Calculated properties

r2SCAN+rVV10 run on MgHg2Cd2Se5 [C2], (42-3) surface plane finished: surface energy = 0.4 J m⁻²
r2SCAN run on Nd2Ir [Pnma], (001) surface finished: surface energy = 0.8 J m⁻²
r2SCAN+U run on Li3FeO3 [Pnma], (001) surface plane finished: surface energy = 0.9 J m⁻²
r2SCAN run on Y7Al2Te2 [Imm2], (013) surface plane finished: surface energy = 0.9 J m⁻²
r2SCAN run on Ta3Al2Si4 [C2], (20-1) surface plane finished: surface energy = 2.2 J m⁻²
r2SCAN run on Rh3SnBi2 [Cmcm], (310) surface plane finished: surface energy = 1.0 J m⁻²
r2SCAN run on La2TlIn [P4/mmm], (110) surface plane finished: surface energy = 0.8 J m⁻²
r2SCAN run on Cs2AgTaSe4 [Fddd], (011) surface finished: surface energy = 0.1 J m⁻²
r2SCAN run on KZnScTe3 [Cmcm], (011) surface plane finished: surface energy = 0.3 J m⁻²
r2SCAN+U+rVV10 run on layered perovskite Rb2MgF4, (001) surface plane finished: surface energy = 0.2 J m⁻²
r2SCAN+rVV10 run on YRhO3 [Pnma], (021) surface plane finished: surface energy = 2.2 J m⁻²
r2SCAN+rVV10 run on Ca2Sb2O7 [Fd-3m], (311) surface (remark: may be polar) finished: surface energy = 2.0 J m⁻²